Calculated properties

At the r2SCAN level, the point defect Pb_{Ga} in Ga2Se2Te in I4_1md (site fraction 1/12) shows a net spin moment of the cell of 1.001 μB and a largest spin moment on one atom of 0.271 μB.
According to PBEsol, the point defect Mn_{Ni}× in Mn-Fe-Co-Ni compound MnFe4Co2Ni in I4/mmm (32 atoms per supercell, pure elements as reference) has a defect formation energy of 0.14 eV.
At the HISS level, a (110) film of In2PSb (about 9 Å thick, with N for the outermost P) shows an electron affinity of 4.02 eV.
At the r2SCAN level, Ta2W3Mo4 in P-3m1 (remark: doubtful) shows a density of states within about 0.2 eV of the Fermi level of 0.344 states/eV per atom.